At the rev-vdW-DF2 level, chlorine-assisted abstraction CH3OH* + Cl* → CH3O* + HCl* on Rh(111) precovered with 6.0 Cl per nm² (1.01 nm² cell) shows a O-H distance in the transition state (breaking bond) of 2.03 Å, a H-Cl distance in the transition state (forming bond) of 1.31 Å, a magnitude of the transition state's imaginary frequency (rigid slab) of 37 cm-1, a net Bader charge on the adsorbate in the transition state of -0.41 e and a zero-point correction to the forward barrier of -0.14 eV.
At the CCSD(T)//ωB97X-D3(BJ) level, the production of OH⁻ plus RhF2 by dissociative attachment of a free electron to vapor-phase RhF2(OH) (remark: not checked against measurements) shows a thermochemical threshold energy at 0 K of 0.27 eV.
At the r2SCAN+rVV10 level, a lone Y atom on free-standing graphene with a triangular tetravacancy (central C and its three neighbours missing) singly H-terminated at its 6 rim sites (where it lands, in a periodic sheet of 74 atoms) shows a work function (on the atom's side) of 3.94 eV.
According to rev-vdW-DF2, the band of the antisymmetric Mo-F stretch of F bonded to Mo (2 modes per cell) at the reacting site after the step N-MoF5* + N2H4 → N-MoF4(NHNH2)* + HF (earlier: MoF6 binds at N-H and loses F as HF; one surface proton had also moved) on β-Si3N4(0001) (NH2: 6.0 nm⁻², NH: 6.0 nm⁻²) (1.5 nm² cell) (remark: not checked against measurements; the product may have lower forms; less sure, as it couples to atoms that were held) has an infrared intensity (per cell, field normal to the surface) of 91 km/mol.
At the optB88-vdW//r2SCAN+rVV10 level, the reaction O-H* + Ru(EtCp)2 → O-Ru(EtCp)* + EtCpH (Ru(EtCp)2 = bis(ethylcyclopentadienyl)ruthenium) at a full inhibitor layer of acetylacetone (enol) (bound by Hacac + OH* → C5H7O2* + H2O; 3.1 per nm²), less one molecule per cell, on amorphous Ta2O5 with 4.7 OH per nm² (1.27 nm² cell) (remark: not checked against measurements; one patch of a glass that a learned potential made; the slab has a lower form) shows a reaction energy (from the separated reactants to the adsorbed products) of -0.24 eV and a reaction energy (from the separated reactants to the separated products) of 1.34 eV.
At the harmonic transition-state theory on optB88-vdW//rev-vdW-DF2 level, the formation of Ni(NO)* and cyclo[CCHCHCHCH]* from Ni(cyclo[CCHCHCHCH])(NO)* on the NiSi2(111) surface terminated by Si atoms (remark: the same calculation in rev-vdW-DF2 missed its lab check on barriers) shows a log10 of the forward rate constant in s⁻¹ (200 °C) of -0.2, a log10 of the forward rate constant in s⁻¹ (300 °C) of 2.6, a log10 of the forward rate constant in s⁻¹ (400 °C) of 4.6 and a log10 of the backward rate constant in s⁻¹ (300 °C, per site at unit coverages) of 6.0.
According to ωB97M-V/SMD//B3LYP-D4, the second transition state in the aqueous oxidation of the Ge-H bond of Ge(SiH3)F2-H (a cluster model of SiGe) by peracetic acid (3 further explicit waters, etchant at 1 mol/L, multistep oxidation; at this point: H-O forms, Ge-H breaks, O-O breaks and H transfer) (remark: probably too high, as this functional overestimates saddles with a long O-O bond) has a Ge-H Wiberg bond order (bond to the leaving group) of 0.58, an intrinsic atomic orbital charge on the central Ge of 1.19 e and an intrinsic atomic orbital charge on the leaving H of -0.01 e.
According to PBE0-D3(BJ)//ωB97X-D3(BJ), an intermediate of the proton-transfer (protolysis) reaction NbBr5 + N2H4 → Nb(NH2NH)Br4 + HBr in the gas phase (singlet, whose only reacting bonds are the old H-N and the new Nb-N) (remark: not checked against measurements) has an enthalpy at 298 K relative to the separated reactants of -47.7 kJ/mol.
According to transition-state theory on r2SCAN+rVV10, the reaction AlMe3 → AlMe2* + Me* (AlMe3 = trimethylaluminium) on pristine Co(0001) (0.84 nm² cell, gas at 10 Pa) (remark: this method missed its lab check on sticking probabilities; a lower, reacted state exists; no saddle was found; the adsorbed molecule has a nearly broken bond) has a log10 of the forward rate per site in s⁻¹, ignoring the reverse reaction (250 °C) of 4.4.
According to r2SCAN, a Ge dangling bond (backed by three Ge) near the interface of Al2O3 on Ge(001) (0.6 Å into the Ge from interface 2, the lower (001) face of Ge against Al2O3, total charge +1, reaction: Ge-H + H on an anion → bare Ge + H2) (remark: one path at one site in one model; a doubtful saddle; no saddle lies above both ends; a lower spin state wasn't relaxed; not checked against measurements) has an energy of the transition state relative to the neutral dangling bond alone, H2 in the gas and a hole at the valence edge of Ge of 0.52 eV.
According to rev-vdW-DF2, the reaction cyclo[C(CH2CH3)(SiCl3)CHCHCHCH]* → (EtCp)* + SiCl3* on Ni/Si-terminated NiSi(010) (axes b < a < c) (remark: not checked against measurements) has a reaction energy (each species adsorbed separately) of -0.80 eV.
At the rev-vdW-DF2 level, CH4 adsorbed on the Al/Ni-terminated NiAl(110) surface (remark: this method missed its lab check) shows an adsorption energy (negative if bound) of -0.11 eV.